First-principles data

| crystal | case | functional | remark | binding energy of the two layers [J/m²] |
|---|---|---|---|---|
| WS2 (tungsten disulphide) | sheet, two layers, turned 180°, S over S | PBE+D3(BJ) | - | 0.366 |
| SnS2 (tin(IV) sulfide) | sheet, two layers, turned 180°, S over S | SevenNet-l3i5+D3(BJ) (machine-learned potential) | - | 0.207 |
| WSSe | sheet, two layers, turned 180°, S over a hollow | MACE-MPA-0+D3(BJ) (machine-learned potential) | - | 0.546 |
| MoSe2 (molybdenum diselenide) | sheet, two layers, turned 180°, Se over Se | PET-OMAD-S+D3(BJ) (machine-learned potential) | - | 0.577 |
| ordered InSe0.5S0.5 | sheet, two layers, parallel, S over a hollow | BLYP+D3(BJ) | - | 0.585 |
| GaS (gallium(II) sulfide) | sheet, two layers, parallel, S over S | optB88-vdW | - | 0.265 |
| GaSe (gallium(II) selenide) | sheet, two layers, turned 180°, Se over a hollow | rev-vdW-DF2 | - | 0.242 |
| InSe | sheet, two layers, turned 180°, Se over a hollow | PBE+D3(BJ) | - | 0.300 |
| Sb2Se3 | sheet, two layers, parallel, Se over a deeper Se | optB88-vdW | - | 0.380 |
| GaCBr | sheet, two layers, parallel, Br over Br | PBE+D3(BJ) | - | 0.220 |
| SnZnTe2 | sheet, two layers, turned 180°, Te over Te | r2SCAN+D3(BJ) | - | 0.160 |
| ordered In0.5Ga0.5S | sheet, two layers, parallel, S over a deeper S | PET-OMat-S+D3(BJ) (machine-learned potential) | - | 0.284 |
| BiSbSeTe2 | sheet, two layers, parallel, Te over Bi | MACE-MPA-0+D3(BJ) (machine-learned potential) | - | 0.407 |
| Y2Te2Se | sheet, two layers, turned 180°, Te over Y | revPBE+D3(BJ)-ATM | - | 0.509 |
| CdI2 (cadmium(II) iodide) | sheet, two layers, parallel, I over I | PET-OMAD-S+D3(BJ) (machine-learned potential) | - | 0.235 |
| CdBr2 (cadmium(II) bromide) | sheet, two layers, turned 180°, Br over Br | rev-vdW-DF2 | - | 0.121 |
| InTe (indium monotelluride) | sheet, two layers, parallel, Te over Te | r²SCAN | doubtful: it includes the strain energy of another functional's geometry | -0.010 |
| GaTe (gallium(II) telluride) | sheet, two layers, turned 180°, Te over a hollow | MACE-MPA-0+D3(BJ) (machine-learned potential) | - | 0.311 |
| PtSe2 (platinum diselenide) | sheet, two layers, parallel, Se over Pt | LDA | - | 0.207 |
| ScSbTe3 | sheet, two layers, turned 180°, Te over Te | r2SCAN+D3(BJ) | - | 0.200 |
| ZrS2 | sheet, two layers, turned 180°, S over a deeper S | MACE-MPA-0+D3(BJ) (machine-learned potential) | - | 0.390 |
| MoTe2 (molybdenum ditelluride) | sheet, two layers, turned 180°, Te over a hollow | rev-vdW-DF2 | - | 0.299 |
| Sb2Se2Te | sheet, two layers, turned 180°, Se over Sb | SevenNet-l3i5+D3(BJ) (machine-learned potential) | - | 0.404 |
| MoSSe | sheet, two layers, turned 180°, S over a hollow | SevenNet-l3i5+D3(BJ) (machine-learned potential) | - | 0.535 |